DFT results

[PBEsol on rescaled r²SCAN geometries] LiF (Fm-3m), cleavage on the (211) plane, cut between atomic planes 0.81 Å apart, with Li and F outermost on both sides (remark: not checked against measurements): unrelaxed work of separation (both surfaces combined) = 3.82 J/m2, σ_max of the rigid traction–separation curve (estimated at the r²SCAN peak position) = 19.7 GPa
[r²SCAN+rVV10 on r²SCAN geometries] Bi₂O₂Se (I4/mmm), cleavage along the (001) plane, anti-ThCr2Si2-type structure, cut between atomic planes 1.81 Å apart, with Se outermost on one side and Bi on the other (remark: not checked against measurements; may depend on the slab's thickness): unrelaxed work of separation (both surfaces combined) = 3.46 J/m2